DFT results

In the lab, Zr2AlC (P63/mmc) shows a density of 5.3 g/cm³ (theoretical density from lattice parameters). r²SCAN predicts that Zr2AlC MAX phase (P63/mmc) has a density of 5.29 g/cm^3, an energy relative to competing phases of 47 meV atom⁻¹, a cohesive energy of 6.39 eV/atom and a density of states at the Fermi energy of 0.29 per eV per atom.

r²SCAN predicts that orthorhombic Cs3Ga2As3O12 (Cmc2_1, no. 36) has a density of 4.17 g/cm^3, an energy relative to competing phases of -5 meV atom⁻¹ and a cohesive energy of 4.32 eV/atom.

r²SCAN gives tetragonal AlZn2CuSe4 (I-42m, no. 121) a density of 5.04 g/cm^3, an energy relative to competing phases of -1 meV atom⁻¹ and a cohesive energy of 3.37 eV/atom.

r²SCAN gives tetragonal Nb10Ru4O7 (P4/mmm, no. 123) a density of 8.55 g/cm^3, an energy relative to competing phases of 57 meV atom⁻¹, a cohesive energy of 6.73 eV/atom and a density of states at the Fermi energy of 0.46 per eV per atom.

In the lab, Be2Fe (P63/mmc) shows a density of 4.632 g/cm³ (X-ray density). r²SCAN predicts that cubic Be2Fe (Fd-3m, no. 227) has a density of 4.72 g/cm^3, an energy relative to competing phases of 6 meV atom⁻¹, a cohesive energy of 4.31 eV/atom and a density of states at the Fermi energy of 0.32 per eV per atom.

r²SCAN gives BeZr6I12 (R-3) a density of 5.29 g/cm^3, an energy relative to competing phases of -50 meV atom⁻¹ and a cohesive energy of 3.85 eV/atom.

r2SCAN+rVV10 gives orthorhombic Al2O2Se (Cmc2_1, no. 36) a density of 3.57 g/cm^3, an energy relative to competing phases of 102 meV atom⁻¹ and a cohesive energy of 5.65 eV/atom.

r²SCAN gives tetragonal Zr2CN (P4/mmm, no. 123) a density of 6.89 g/cm^3, an energy relative to competing phases of 9 meV atom⁻¹, a cohesive energy of 7.47 eV/atom and a density of states at the Fermi energy of 0.24 per eV per atom.

r2SCAN+D4 predicts that rhombohedral As2Te2Se (R-3m, no. 166) has a density of 5.99 g/cm^3 and an energy relative to competing phases of 5 meV atom⁻¹.

r2SCAN+rVV10 predicts that rhombohedral ordered CdGeTe1.5Se0.5 (R3m, no. 160) has a density of 5.92 g/cm^3, an energy relative to competing phases of 52 meV atom⁻¹ and a cohesive energy of 2.92 eV/atom.

r²SCAN predicts that AcCd2 (P6/mmm) has a density of 8.36 g/cm^3, a cohesive energy of 2.27 eV/atom and a density of states at the Fermi energy of 0.928 per eV per atom.

r2SCAN+rVV10 gives monoclinic Mo3Bi2Te3 (P2_1/m, no. 11) a density of 7.57 g/cm^3, an energy relative to competing phases of 52 meV atom⁻¹ and a cohesive energy of 3.97 eV/atom.